{"formula": "rock-salt YN", "sg": "Fm-3m", "case": "-3% uniaxial strain along [001]", "xc": "HISS", "computed VBM–CBM gap [eV]": 1.4, "measured": "unstrained YN (Fm-3m): band gap 1.5 eV"}
{"formula": "trigonal Cd4Mg2Se5Te", "sg": "P3m1", "case": "at 0.5 GPa", "xc": "GW (G₀W₀@r2SCAN)", "computed VBM–CBM gap [eV]": 1.4}
{"formula": "rhombohedral MnSiO3 (manganese(II) metasilicate)", "sg": "R-3", "xc": "DD-RSH-CAM", "computed VBM–CBM gap [eV]": 7.0}
{"formula": "cubic LuIrCoIn", "sg": "F-43m", "xc": "HSE06", "computed VBM–CBM gap [eV]": 0.0}
{"formula": "Co2RhAl", "sg": "P4/mmm", "xc": "r2SCAN+rVV10", "computed VBM–CBM gap [eV]": 0.0}
{"formula": "CsKH2S2", "sg": "Pm", "case": "+2% biaxial strain in the (100) plane, other dimensions held", "xc": "AM05", "computed VBM–CBM gap [eV]": 3.0}
{"formula": "emplectite CuBiS2", "case": "at 3 GPa", "xc": "HSE06", "computed VBM–CBM gap [eV]": 1.3, "measured": "CuBiS2 (Pnma) at ambient pressure: band gap 1.65 eV (approximate value)"}
{"formula": "half-Heusler ScRhTe", "xc": "SCAN+rVV10", "computed VBM–CBM gap [eV]": 0.4}
{"formula": "KScZr2O6", "sg": "Imm2", "xc": "HSE06", "computed VBM–CBM gap [eV]": 5.3}
{"formula": "tetragonal TiHfIr2", "sg": "P4/mmm", "xc": "HSE06", "computed VBM–CBM gap [eV]": 0.0}
{"formula": "orthorhombic SnSi5C6", "sg": "Pmm2", "xc": "r2SCAN", "computed VBM–CBM gap [eV]": 1.2}
{"formula": "cubic Cs2AgPbF6", "sg": "Fm-3m", "xc": "r2SCAN", "computed VBM–CBM gap [eV]": 0.0}